Compound & Space group & System & Method & Result \\
\hline
LuScRu2 & Fm-3m & - & r2SCAN & magnetic moment per atom 0.00 μB/atom \\
MgHg2Te3 & Cc & interstitial O & r²SCAN+rVV10 & binding energy for single-O insertion 1.50 eV; ΔV on adding one O atom 1.5 Å³; difference in total cell magnetic moment (with minus without one interstitial O atom) 0.00 μB \\
pseudowollastonite-type SrGeO$_{3}$ & C2/c & - & r2SCAN & clamped-ion dielectric permittivity ε(∞) 2.88; min. optical phonon freq. (Γ point) 80 cm-1; highest optical phonon frequency for q → 0 including the nonanalytic term 895 cm-1 \\
Cu$_{8}$Zn$_{16}$Al$_{7}$BS$_{32}$ & I$\bar{4}$2m & - & B3LYP & formation enthalpy -1.02 eV per atom \\